Simulation summary

## CrVMo2O6 (#1)
r²SCAN+U results
maximum local magnetic moment: 2.41 μ_B
μ_0M_s: 0.21 T
energy of the lowest non-ferromagnetic order relative to the ferromagnetic state: -114 meV per magnetic atom

## CaScMoO4 (Imma)
DFT-HSE06 results
maximum local magnetic moment: 1.68 μ_B
μ_0M_s: 0.00 T
energy of the lowest non-ferromagnetic order relative to the ferromagnetic state: -60 meV per magnetic atom

## MnSe (P4/nmm)
DFT-PBE results
maximum local magnetic moment: 3.62 μ_B
μ_0M_s: 0.00 T
absolute value of the spin polarization at EF: 0.0 %
energy of the lowest non-ferromagnetic order relative to the ferromagnetic state: -251.4 meV per magnetic atom

## Ca2Fe7O11 (#12)
r²SCAN+U results
maximum local magnetic moment: 3.88 μ_B
μ_0M_s: 0.00 T
energy of the lowest non-ferromagnetic order relative to the ferromagnetic state: -89 meV per magnetic atom

## MnTi6TeO16 (#69)
r²SCAN+U results
remark: the magnetic order is undecided
maximum local magnetic moment: 4.09 μ_B
μ_0M_s: 0.00 T
energy of the lowest non-ferromagnetic order relative to the ferromagnetic state: -1 meV per magnetic atom

## Cs4NaGdTe4 (#82)
DFT-PBE results
maximum local magnetic moment: 6.96 μ_B
μ_0M_s: 0.15 T
energy of the lowest non-ferromagnetic order relative to the ferromagnetic state: 0.0 meV per magnetic atom

## ZrFeNi4 (F-43m)
DFT-r2SCAN results
maximum local magnetic moment: 3.24 μ_B
μ_0M_s: 0.65 T
absolute value of the spin polarization at EF: 32 %
energy of the lowest non-ferromagnetic order relative to the ferromagnetic state: 133.4 meV per magnetic atom

## Cr2CCl2 (#164)
r²SCAN+U results
maximum local magnetic moment: 2.59 μ_B
μ_0M_s: 0.00 T

## USiB (#194)
DFT-r2SCAN results
maximum local magnetic moment: 2.08 μ_B
μ_0M_s: 0.00 T
absolute value of the spin polarization at EF: 0.0 %
energy of the lowest non-ferromagnetic order relative to the ferromagnetic state: -18 meV per magnetic atom

## HfMnIr2 (#225)
DFT-r2SCAN results
maximum local magnetic moment: 4.09 μ_B
μ_0M_s: 0.92 T
absolute value of the spin polarization at EF: 78 %
energy of the lowest non-ferromagnetic order relative to the ferromagnetic state: 75 meV per magnetic atom

## Ra2MnO4 (#42)
DFT-r2SCAN results
maximum local magnetic moment: 2.40 μ_B
μ_0M_s: 0.00 T
energy of the lowest non-ferromagnetic order relative to the ferromagnetic state: -2 meV per magnetic atom

## CsKU2Si4O14 (Amm2)
DFT-r2SCAN results
maximum local magnetic moment: 0.89 μ_B
μ_0M_s: 0.00 T
energy of the lowest non-ferromagnetic order relative to the ferromagnetic state: -7 meV per magnetic atom

## AgReF6 (#148)
DFT-r2SCAN results
maximum local magnetic moment: 0.93 μ_B

## nickel selenate (#63)
r²SCAN+rVV10 results
maximum local magnetic moment: 1.65 μ_B
μ_0M_s: 0.00 T
energy of the lowest non-ferromagnetic order relative to the ferromagnetic state: -22 meV per magnetic atom

## FeNiAl2 (P4/mmm)
DFT-r2SCAN results
maximum local magnetic moment: 1.19 μ_B
μ_0M_s: 0.00 T
absolute value of the spin polarization at EF: 0.0 %
energy of the lowest non-ferromagnetic order relative to the ferromagnetic state: -1 meV per magnetic atom

## U2PtC2 (I4/mmm)
DFT-PBEsol results
remark: the magnetic order is undecided
maximum local magnetic moment: 0.88 μ_B
μ_0M_s: 0.37 T
absolute value of the spin polarization at EF: 69 %
energy of the lowest non-ferromagnetic order relative to the ferromagnetic state: 2 meV per magnetic atom

## vanadium(III) oxybromide (#166)
r²SCAN+rVV10 results
remark: the magnetic order is undecided
maximum local magnetic moment: 1.58 μ_B
μ_0M_s: 0.49 T
energy of the lowest non-ferromagnetic order relative to the ferromagnetic state: 0.3 meV per magnetic atom

## K2CrReO6 (#186)
r²SCAN+U results
maximum local magnetic moment: 2.30 μ_B
μ_0M_s: 0.00 T
energy of the lowest non-ferromagnetic order relative to the ferromagnetic state: -28.6 meV per magnetic atom

## Mn2CrGe2N5 (#4)
r²SCAN+rVV10 results
maximum local magnetic moment: 3.68 μ_B
μ_0M_s: 0.00 T
energy of the lowest non-ferromagnetic order relative to the ferromagnetic state: -250 meV per magnetic atom

## V6FeP (I4/mmm)
DFT-r2SCAN results
maximum local magnetic moment: 2.19 μ_B
μ_0M_s: 0.08 T
absolute value of the spin polarization at EF: 28 %
energy of the lowest non-ferromagnetic order relative to the ferromagnetic state: 13 meV per magnetic atom

## Li2Fe3OsO8 (#9)
r²SCAN+U results
maximum local magnetic moment: 3.94 μ_B
μ_0M_s: 0.00 T

## KPt2O6 (#162)
DFT-r2SCAN results
maximum local magnetic moment: 0.44 μ_B
μ_0M_s: 0.25 T
absolute value of the spin polarization at EF: 90 %
energy of the lowest non-ferromagnetic order relative to the ferromagnetic state: 0.0 meV per magnetic atom

## Sr2FeSnO6 (P4/mmm)
DFT-r2SCAN results
remark: the magnetic order is undecided
maximum local magnetic moment: 3.16 μ_B
μ_0M_s: 0.00 T
absolute value of the spin polarization at EF: 0.0 %
energy of the lowest non-ferromagnetic order relative to the ferromagnetic state: -2 meV per magnetic atom

## Cu4MnTe4 (#121)
DFT-r2SCAN results
maximum local magnetic moment: 4.02 μ_B
μ_0M_s: 0.20 T
absolute value of the spin polarization at EF: 31 %
energy of the lowest non-ferromagnetic order relative to the ferromagnetic state: 25 meV per magnetic atom

## LaMnRhSi2 (#119)
DFT-r2SCAN results
maximum local magnetic moment: 3.39 μ_B
μ_0M_s: 0.00 T
absolute value of the spin polarization at EF: 0.0 %
energy of the lowest non-ferromagnetic order relative to the ferromagnetic state: -64 meV per magnetic atom

## LaAcNiO4 (#36)
DFT-r2SCAN results
maximum local magnetic moment: 1.59 μ_B
μ_0M_s: 0.00 T
energy of the lowest non-ferromagnetic order relative to the ferromagnetic state: -3 meV per magnetic atom

## BaMnSn (#129)
r²SCAN+rVV10 results
maximum local magnetic moment: 4.28 μ_B
μ_0M_s: 0.00 T
absolute value of the spin polarization at EF: 0.0 %
energy of the lowest non-ferromagnetic order relative to the ferromagnetic state: -150 meV per magnetic atom

## U3Cu3P4 (#220)
DFT-PBE results
maximum local magnetic moment: 1.91 μ_B
μ_0M_s: 0.00 T
absolute value of the spin polarization at EF: 0.0 %
energy of the lowest non-ferromagnetic order relative to the ferromagnetic state: -21 meV per magnetic atom

## MgMn19O20 (#6)
r²SCAN+U results
maximum local magnetic moment: 4.05 μ_B
μ_0M_s: 0.11 T
energy of the lowest non-ferromagnetic order relative to the ferromagnetic state: -125 meV per magnetic atom

## FeCo2Ir2 (I4/mmm)
DFT-r2SCAN results
maximum local magnetic moment: 3.33 μ_B
μ_0M_s: 1.68 T
absolute value of the spin polarization at EF: 21 %
energy of the lowest non-ferromagnetic order relative to the ferromagnetic state: 28 meV per magnetic atom

## Ca3Mn2Ag2Bi4 (#5)
r²SCAN+rVV10 results
maximum local magnetic moment: 4.18 μ_B
μ_0M_s: 0.00 T
energy of the lowest non-ferromagnetic order relative to the ferromagnetic state: -92.3 meV per magnetic atom

## CaNiTc2O6 (#146)
r²SCAN+U results
maximum local magnetic moment: 1.68 μ_B
μ_0M_s: 0.21 T
energy of the lowest non-ferromagnetic order relative to the ferromagnetic state: -157 meV per magnetic atom